First-principles data

At the DFT (PBEsol) level, the band of the bend of OH bonded to Hf (mixed with the torsion of OH bonded to Si; the higher in wavenumber of 2 such; one mode per cell) at the reacting site after the step O-Hf(C5H5)(OH)2* + H2O → O-Hf(OH)3* + CpH (earlier: HfCp(NMe2)3 binds at O-H and loses NMe2 as HNMe2, then H2O replaces the grafted group's NMe2 with OH, releasing HNMe2 (twice)) on Q³ α-cristobalite SiO2(101) surface (4.9 SiOH nm⁻²) (cell area 1.6 nm²) (remark: such values missed their lab check in r2SCAN+rVV10; the product may have lower forms; less sure, as it couples to atoms that were held) shows an ω_harm of 648 cm-1.